Simulation summary

Formula & System & Theory & Remark & Reaction energy without zero-point or thermal corrections [eV] & Gibbs free energy of reaction at 200 °C and 1 bar partial pressure of each gas [eV] & Gibbs free energy of reaction at 300 °C and 1 bar partial pressure of each gas [eV] & Gibbs free energy of reaction at 400 °C and 1 bar partial pressure of each gas [eV] \\
\hline
reaction Pt(CH3)2(cod)(g) + 2 HCHO(g) → Pt(s) + 5 C2H2(g) + 2 CO(g) + 6 H2(g) & cod: 1,5-cyclooctadiene & optB88-vdW//rev-vdW-DF2 & this method missed its lab check, putting depositions too far uphill & 13.02 & 4.47 & 3.02 & 1.55 \\
reaction MoO2Cl2(g) + 5 N2H4(g) → MoN(s) + 7 H2(g) + 9/2 N2(g) + 2 HCl(g) + 2 H2O(g) & - & rev-vdW-DF2 & this method missed its lab check, putting depositions too far uphill & -1.69 & -9.39 & -10.57 & -11.77 \\
reaction Ni(EtCp)2(g) + 28 O3(g) → Ni(s) + 14 CO2(g) + 9 H2(g) + 28 O2(g) & - & RPBE//rev-vdW-DF2 & this method missed its lab check, putting depositions too far uphill & -96.29 & -111.47 & -114.41 & -117.31 \\
reaction Ti(CH3)2Cp2(g) + (CH3)2NNH2(g) → TiN(s) + 2 CpH(g) + CH3NCH2(g) + CH3(g) + CH4(g) & - & rev-vdW-DF2 & this method missed its lab check, putting depositions too far uphill & -0.26 & -2.81 & -3.27 & -3.72 \\
reaction ScCp3(g) + 9/2 SiH2I2(g) → ScSi(s) + 7/2 SiI2(g) + 15/2 C2H2(g) + 9/2 H2(g) + 2 I(g) & - & optB88-vdW//rev-vdW-DF2 & this method missed its lab check, putting depositions too far uphill & 24.76 & 15.31 & 13.54 & 11.76 \\
the reaction MoF6(g) + 21/2 SiH2Cl2(g) → MoSi2(s) + 3/2 SiF4(g) + 7 SiHCl3(g) + 7 H2(g) & - & RPBE//rev-vdW-DF2 & this method missed its lab check, putting depositions too far uphill & -7.24 & -8.93 & -9.22 & -9.54 \\
reaction 3 TaSi2(s) + TaH3Cp2(g) → 6 SiC(s) + 4 TaC(s) + 13/2 H2(g) & - & optB88-vdW//rev-vdW-DF2 & this method missed its lab check, putting depositions too far uphill & -6.39 & -10.35 & -10.92 & -11.50 \\
reaction 5 Ti(CH3)2Cp2(g) + 3/2 Si3H8(g) → Ti5Si3(s) + 10 CpH(g) + 5 C2H4(g) + 3 H2(g) + 3/2 SiH4(g) & - & optB88-vdW//rev-vdW-DF2 & this method missed its lab check, putting depositions too far uphill & 8.35 & -1.14 & -2.96 & -4.74 \\